First-principles data

α-Ta2C (P-3m1), +1.12% shear strain between [1-100] and [0001] by DFT (r2SCAN) => mean distance to the nearest neighbour 2.189 Å, shortest distance from Ta to its first shell of neighbours 2.189 Å, longest distance from Ta to its first shell of neighbours 2.196 Å
Ba2CoAu (R3m), on the lattice of Ba2IrAu by DFT (r2SCAN) => mean distance to the nearest neighbour 3.015 Å, mean distance from the Co site to its 3 nearest neighbours 2.654 Å
monoclinic RnF3 (P21/c), same cell size and shape as XeF3 by r2SCAN+D3(BJ) => mean distance to the nearest neighbour 2.060 Å, mean distance from the Rn site to its first shell of neighbours 2.058 Å
cubic Ti2Ir (Fd-3m), same cell size and shape as Ti2Co by DFT (PBEsol) => mean distance to the nearest neighbour 2.472 Å, mean distance from the Ir site to its 6 nearest neighbours 2.472 Å